Calculated properties

| formula | space group | case | theory | remark | result |
|---|---|---|---|---|---|
| Rh₂ZnSn₄ | R-3m, no. 166 | Zn-site Cu, 1 in 4 | DFT (r2SCAN) | - | lattice constant a 4.301 Å; lattice constant c 26.98 Å; mean distance from the doped site to its 2 nearest neighbours 2.687 Å; change in volume per atom -1.036 % |
| Pd₂Cu | I4/mmm, no. 139 | Cu-site Fe, 1 in 9 | DFT (r2SCAN) | doubtful | substitution energy -0.51 eV |
| K2SrZn2S4 | C2/m | (010) surface, 6.0 Å film | hybrid DFT (HSE06) | - | ionization energy 3.47 eV |
| MgAs₃P | Pc, no. 7 | - | r²SCAN+rVV10 | - | hole mass (harmonic mean over directions) 0.306 m_e; median energy of the optical transitions 4.078 eV |
| ZrNbO₄F | P222₁, no. 17 | - | hybrid DFT (HSE06) | - | computed widest gap near the Fermi level 4.704 eV; computed gap between filled and empty levels 4.704 eV |
| MgZn2Se2Te | Imm2 | (100) surface, 6.2 Å film | DFT (r2SCAN) | - | electron affinity 3.28 eV |
| WAg | Cmme, no. 67 | (010) slab, 8.9 Å film | DFT (r2SCAN) | - | surface energy 1.87 J/m2 |
| KAsSeO₆ | P312, no. 149 | (11-20) slab, 4.8 Å film | hybrid DFT (HSE06) | - | surface energy 0.33 J/m2 |
| Ag₂Ga₃Sn₃ | C222, no. 21 | - | HSEsol | doubtful: it relaxed to a cell whose proportions differ from the given one's by over 8% | volume 20.8 Å³/atom |
| ordered ZrPtSi₀.₅Ge₀.₅ | Pmn2₁, no. 31 | - | DFT (r2SCAN) | - | density 11.12 g/cm³; mean distance to the nearest neighbour 2.600 Å; lattice constant a 3.947 Å; lattice constant b 6.677 Å; lattice constant c 7.628 Å; mean distance from Si to its 9 nearest neighbours 2.673 Å |
| Ti₆GaN | R-3, no. 148 | (11-20) slab, 7.7 Å film | DFT (r2SCAN) | - | density of states within about 0.2 eV of the Fermi level 1.178 states/eV per atom |
| Hf₂MnRh | - | (110) slab, about 9 Å thick | DFT (PBEsol) | - | work function 4.26 eV |
| LiH₂OCl | Pmma, no. 51 | Cl-site S, 1 in 8 | MS1 | - | net spin moment of the cell 1 μB; largest spin moment on one atom 0.521 μB |
| RhPt3 | P4/mmm | (110) surface, 3.9 Å film | DFT (LDA) | doubtful: it includes the strain energy of another functional's geometry | surface energy 2.73 J/m2 |
| Nb₁₄ZnSn | P4/mmm, no. 123 | - | r²SCAN+D3(BJ)-ATM | - | density of states within about 0.4 eV of the Fermi level 1.001 states/eV per atom |
| CaLaCuTe₃ | P2₁/m, no. 11 | (110) slab, 7.7 Å film | MACE-MPA-0 (machine-learned potential) | - | surface energy 0.39 J/m2 |